PrCr2Si2C [P4/mmm, No. 123] by DFT (PBEsol) -> crystal density 6.21 g cm⁻³, DOS at E_F 0.73 per eV per atom
Li2BaGa2O2N2 [P42/m, No. 84] by DFT-LDA -> G-modulus 71 GPa, Young modulus 176 GPa
Ti5N4 [I4/m, No. 87] by r2SCAN meta-GGA (remark: the magnetic order is undecided) -> maximum magnetic moment on an individual atom 0.15 μ_B, μ_0M_s 0.00 T, Fermi-level spin polarization magnitude 0.00 %, energy change from FM to the most stable non-FM ordering -3 meV per magnetic atom
AgThNTe [P4/nmm, No. 129] by r²SCAN with the gap of HSE06, with independent particles -> max. principal RI (λ = 633 nm) 3.40